Computed values

Bi2Os2O7 pyrochlore
functional: PBEsol
shear modulus: 93 GPa
modulus of elasticity in tension: 241 GPa

YScAl in Cmcm
functional: r²SCAN+rVV10
shear modulus: 42 GPa
modulus of elasticity in tension: 103 GPa

Ta3Ga2N in P4132, H(i)
functional: r2SCAN
interstitial hydrogen binding energy: -1.10 eV
change in cell volume induced by one extra hydrogen atom: 3.4 Å³
change in total cell magnetisation on addition of one hydrogen atom: 0.00 μ_B

TiNbO4 in Cmmm
functional: r2SCAN
formation enthalpy: -3.04 eV per atom

BaSr2O3 in P-3m1, Rb(Ba)
functional: r²SCAN, against HSE06's band edges
acceptor transition level relative to the valence band maximum: 0.76 eV
energy separation between the deepest defect level and the nearest band edge: 0.76 eV

Sr2GaTaO6 in I4/m
functional: r2SCAN
ε_STH − ε_VBM: 1.48 eV
self-trapping energy of the hole polaron: 0.38 eV
energy level above the VBM of a hole self-trapped on O: 1.48 eV

LiPd7 in Fm-3m
functional: r2SCAN
crystal density: 10.68 g/cm^3
energy above the lowest-energy combination of other phases: -17 meV atom⁻¹
cohesive energy: 3.94 eV per atom
N(EF): 1.10 per eV per atom

Hf2Ta2C3 in C2/m
functional: r2SCAN
average volume per atom: 13.3 A^3/atom

CoNiSi in Pnma, (1 0 0)-oriented surface
functional: r2SCAN
work function φ: 4.42 eV

SnGeNb2(PO4)6 in R3, (2-1-13) surface
functional: r2SCAN
remark: may be polar
E_surf: 1.25 J/m^2

SnP2S6 in R3
functional: r²SCAN+rVV10
magnetic moment per atom: 0.00 μB/atom

NiAl2Se4 in P-3m1
functional: r²SCAN+rVV10
bulk modulus K: 39 GPa